{"compound": "Na₂USiO₆", "space_group": "P4₂/m, No. 84", "method": "r²SCAN + spin-orbit coupling", "spin splitting of the valence band [meV]": 0.00, "valence-band spin-splitting coefficient α [eV Å]": 0.00, "spin splitting of the conduction band [meV]": 0.00, "conduction-band spin-splitting coefficient α [eV Å]": 0.00}
{"compound": "Sr3Ga2P4", "space_group": "C2/c", "method": "r²SCAN + spin-orbit coupling", "spin splitting of the valence band [meV]": 0.00, "valence-band spin-splitting coefficient α [eV Å]": 0.00, "spin splitting of the conduction band [meV]": 0.00, "conduction-band spin-splitting coefficient α [eV Å]": 0.00}
{"compound": "K2LiSrCl5", "space_group": "Cmc21", "method": "r²SCAN + spin-orbit coupling", "spin splitting of the valence band [meV]": 0.00, "spin splitting of the conduction band [meV]": 0.00}
{"compound": "C₁₈H₁₃ClN₂O", "space_group": "P1̄, No. 2", "method": "r²SCAN + spin-orbit coupling", "spin splitting of the valence band [meV]": 0.00, "valence-band spin-splitting coefficient α [eV Å]": 0.00, "spin splitting of the conduction band [meV]": 0.00, "conduction-band spin-splitting coefficient α [eV Å]": 0.00}
{"compound": "RbLiHfF₆", "space_group": "P3̄1c, No. 163", "method": "r²SCAN + spin-orbit coupling", "spin splitting of the valence band [meV]": 0.00, "valence-band spin-splitting coefficient α [eV Å]": 0.00, "spin splitting of the conduction band [meV]": 0.00, "conduction-band spin-splitting coefficient α [eV Å]": 0.00}
{"compound": "Cu₆Zn₃As₄S₁₂", "space_group": "P1, No. 1", "method": "r²SCAN + spin-orbit coupling", "spin splitting of the valence band [meV]": 0.00, "valence-band spin-splitting coefficient α [eV Å]": 0.09, "spin splitting of the conduction band [meV]": 0.00, "conduction-band spin-splitting coefficient α [eV Å]": 0.06}
{"compound": "KC4O3SF9", "space_group": "P-1", "method": "r²SCAN + spin-orbit coupling", "spin splitting of the valence band [meV]": 0.00, "valence-band spin-splitting coefficient α [eV Å]": 0.00, "spin splitting of the conduction band [meV]": 0.00, "conduction-band spin-splitting coefficient α [eV Å]": 0.00}
{"compound": "LiAt·H2O", "space_group": "Pmma", "method": "r²SCAN + spin-orbit coupling", "spin splitting of the valence band [meV]": 0.00, "valence-band spin-splitting coefficient α [eV Å]": 0.00, "spin splitting of the conduction band [meV]": 0.00, "conduction-band spin-splitting coefficient α [eV Å]": 0.00}
{"compound": "CsNa₂I₃", "space_group": "Immm, No. 71", "method": "r²SCAN + spin-orbit coupling", "spin splitting of the valence band [meV]": 0.00, "valence-band spin-splitting coefficient α [eV Å]": 0.00, "spin splitting of the conduction band [meV]": 0.00, "conduction-band spin-splitting coefficient α [eV Å]": 0.00}
{"compound": "sodium niobate", "space_group": "Pnma, No. 62", "method": "r²SCAN + spin-orbit coupling", "spin splitting of the valence band [meV]": 0.00, "valence-band spin-splitting coefficient α [eV Å]": 0.00, "spin splitting of the conduction band [meV]": 0.00, "conduction-band spin-splitting coefficient α [eV Å]": 0.00}
{"compound": "zinc acetate dihydrate", "space_group": "C2/c, No. 15", "method": "r²SCAN + spin-orbit coupling", "spin splitting of the valence band [meV]": 0.00, "valence-band spin-splitting coefficient α [eV Å]": 0.00, "spin splitting of the conduction band [meV]": 0.00, "conduction-band spin-splitting coefficient α [eV Å]": 0.00}
{"compound": "MgAlF₅", "space_group": "Immm, No. 71", "method": "r²SCAN + spin-orbit coupling", "spin splitting of the valence band [meV]": 0.00, "valence-band spin-splitting coefficient α [eV Å]": 0.00, "spin splitting of the conduction band [meV]": 0.00, "conduction-band spin-splitting coefficient α [eV Å]": 0.00}